Simulation summary

| Crystal | Symmetry | Case | Method | Remark | Result |
|---|---|---|---|---|---|
| Ni in place of one Si atom 3.1 Å below the Ni-terminated δ-Ni2Si(100) surface | - | axes b < a < c | RPBE on rescaled rev-vdW-DF2 geometries | the same calculation in rev-vdW-DF2 missed its lab check on pure metals | segregation energy relative to the equivalent site 3.5 Å below the surface (negative if this site is favored) 0.25 eV |
| H_i point defect near the interface of a-HfO₂ on a-InGaZn₄O₇ | - | 1.1 Å into the amorphous HfO2 from interface 1, bonded to 1 O at charge +1, bonded to 1 Hf + 1 Zn at charge -1 | HISS | one site in one model; shallow levels aren't counted | charge state stable throughout the band gap of amorphous InGaZn₄O₇ 1 e |
| clean TiSi₂(001) with the C54 structure | - | reaction [CH3O]* + Hf(NMe2)4 → NMe2* + [CH3O]Hf(NMe2)3 (Hf(NMe2)4 = tetrakis(dimethylamido)hafnium) at a full inhibitor layer of trimethoxy(propyl)silane (bound by Si(nPr)(OMe)3 → SiC5H13O2* + CH3O*; 1.3 per nm²), 1.57 nm² cell, gas at 10 Pa | transition-state theory on optB88-vdW//r2SCAN+rVV10 | not checked against measurements; a higher saddle may lie on the way; an unconfirmed saddle; the separated products may be too high; the slab has a lower form; with estimated vibrations | log10(net TOF / s⁻¹) at 150 °C, without competing reactions -9.8; log10(net TOF / s⁻¹) at 250 °C, without competing reactions -9.3; log10(net TOF / s⁻¹) at 350 °C, without competing reactions -8.9 |
| single N-for-O substitution in a low-density model of amorphous InGaZnO₄ at 4.75 g/cm³ | - | at an O site originally bonded to Ga at 1.82 Å, In at 2.06 Å, In at 2.11 Å | HSE06 | a learned potential made the glass; not checked against measurements, and a related check on crystals missed; the RPA puts such levels lower in energy; one site in one model | (+1/-1) CTL below the CBM 0.67 eV |
| bare TiC(100) | - | reaction H2 → H* + H*, 1.21 nm² cell | r2SCAN+rVV10 | this method missed its lab check on barriers | activation energy from the adsorbed state 0.78 eV; apparent activation energy relative to the separated reactants 0.61 eV |
| Nb | Im-3m | unsupported 0.5-nm-thick nanosheet with (100) faces, made, 3 atomic layers | RPBE on rescaled r2SCAN geometries | this method missed its lab check on elements' work functions | electron work function 3.49 eV |
| strained Si₀.₂₅Ge₀.₇₅(001)-(2×1):H, lattice-matched in plane to Si (strain −3.0%) | - | reaction H* + H* → H2(g) (recombinative desorption) at the two atoms of one dimer (Si-H and Si-H), 2.36 nm² cell | r2SCAN+rVV10 | not checked against measurements; one random arrangement of the alloy | ΔE_rxn (separated products) 2.17 eV; reaction energy with products still adsorbed 2.12 eV; energy cost of desorbing the gaseous product from the surface 0.05 eV |
| Al(CH3CH(CH2)CH3)Br2 adsorbed on Al-terminated γ-TiAl(110) | - | - | detailed balance with unit sticking on r2SCAN+rVV10//rev-vdW-DF2 | the same calculation in rev-vdW-DF2 missed its lab check on binding energies; the slab's lower magnetic state isn't used | log10 of the desorption rate constant in s⁻¹ at 200 °C -3.3; log10 of the desorption rate constant in s⁻¹ at 300 °C 0.3; log10 of the desorption rate constant in s⁻¹ at 400 °C 2.9 |
| Si(100)-(2×1) with H-Si-Si-H surface dimers (one H per dimer atom) | - | bis(cyclopentadienyl)dihydridomolybdenum adsorbed, 1.18 nm² cell, gas at 10 Pa | transition-state theory on optB88-vdW//r2SCAN+rVV10 | not checked against measurements | log10(equilibrium coverage) of the molecularly adsorbed species at 250 °C, as a fraction of sites and with reactions neglected -7.6 |
| breaking of the Ge-Si bond in a cluster model of SiGe, Ge(SiH₃)(OH)₂-SiH₃, on reaction with F⁻ in the aqueous phase | - | 1 further explicit water, etchant at 1 mol/L, associative path | LC-ωPBE-D3(BJ)/SMD//B3LYP-D4 | this method missed its lab check; with so few waters the separated reactants lie too high, so the etchant seems too reactive | Gibbs free energy change from the separated reactants to the product complex at 25 °C 5.1 kJ/mol |
| amorphous 1:3:2 indium-gallium-zinc oxide | - | Ga atom (bonded to 4 O; 3.72 Å from the defect) at an O vacancy holding two H (charge 0; as two H on metals; the missing O was bonded to 2 In, 1 Ga and 1 Zn; nearest metals In at 1.6 Å, Ga at 1.8 Å, Zn at 2.7 Å, In at 3.3 Å and Ga at 3.8 Å) | r²SCAN | not checked against measurements; a learned potential made the glass; the structure isn't a minimum in HSE06; includes a lasting rearrangement of the glass; with the core hole its sign may differ | Ga 1s binding energy shift in the initial-state approximation, relative to the Ga mean in the pristine film 0.29 eV; initial-state chemical shift of the Ga 1s XPS binding energy from the same atom's defect-free value -0.04 eV |
| oxygen occupying one selenium site in a single layer of 2H-WSe₂ in vacuum with both in-plane lattice constants reduced by 2% | - | - | rev-vdW-DF2 | not checked against measurements | defect formation energy in the neutral charge state, with chemical potentials set by O₂ gas and solid Se -2.16 eV |
| bare Mo(110) surface | - | one impact of a neutral 15 eV Ar atom, incident along the normal, aimed at a point 0.1 Å from the highest Mo atom, on a line that passes 0.10 Å from Mo at the top and 1.47 Å from Mo 2.1 Å below the top, slab at 0 K | RPBE molecular dynamics | not checked against measurements; one trajectory, not a mean | number of unhealed bond breaks in the slab 0.00 |
| bare Cu(111) | - | MoO2Br2 adsorbed, 0.88 nm² cell | transition-state theory on optB88-vdW//r2SCAN+rVV10 | not checked against measurements | activation energy of non-dissociative desorption at 250 °C (Arrhenius) 1.05 eV; log10 of the molecular desorption rate constant in s⁻¹ at 150 °C 4.7; log10 of the molecular desorption rate constant in s⁻¹ at 250 °C 7.1; log10 of the molecular desorption rate constant in s⁻¹ at 350 °C 8.7; log10 of the molecular desorption rate constant in s⁻¹ at 450 °C 9.8 |
| transition state for S diffusion into Rh(111) | - | 1.8 S atoms/nm², between its most stable site up to 2.15 Å deep and that 2.15 to 4.3 Å deep | rev-vdW-DF2 | rough, as the saddle is mainly a motion of other atoms; the saddle leads to a state with a displaced host atom | ν⊥(S) (lower of two modes perpendicular to the path, fixed host) 312 cm⁻¹; vibrational wavenumber of S in the frozen host (upper of two modes normal to the path) 410 cm⁻¹ |
| Cr + In system (two neutral atoms in free space) | - | lowest electronic state found | scalar-relativistic r2SCAN | - | ΔE from the lowest to the next-lowest electronic configuration found at R = 2.6 Å 0.20 eV |